First-principles data

r2SCAN+rVV10 gives Ce$_2$BaSe$_3$ (P$\bar{3}$m1, No. 164) a theoretical energy band gap of 0.00 eV.
r2SCAN gives BiIn$_2$Ag$_2$ (P4/mbm, No. 127) an elastic constant C$_{11}$ of 77.5 GPa, an elastic constant C$_{12}$ of 62.8 GPa, an elastic constant C$_{13}$ of 51.1 GPa, an elastic constant C$_{33}$ of 60.3 GPa, an elastic constant C$_{44}$ of 7.2 GPa and an elastic constant C$_{66}$ of 20.7 GPa.
r2SCAN predicts that SnRb$_2$Te$_3$O$_{12}$ (R$\bar{3}$m, No. 166) has a nearest-neighbour bond length d(Te–O) of 1.88 angstrom, a nearest-neighbour bond length d(Sn–O) of 2.04 angstrom and a nearest-neighbour bond length d(Rb–O) of 3.05 angstrom.
r2SCAN gives Ru$_2$Nb$_3$Ta$_2$ (C2/m, No. 12) an interband contribution to ε$_2$ at 3 eV of 21 and an interband contribution to ε$_2$ at 5 eV of 16.